crystal  symmetry  theory  enthalpy of formation [eV atom⁻¹]
Na2SnOsO6  P-1  r2SCAN  -1.6
Ti5As2  Pnma  r2SCAN+rVV10  -0.8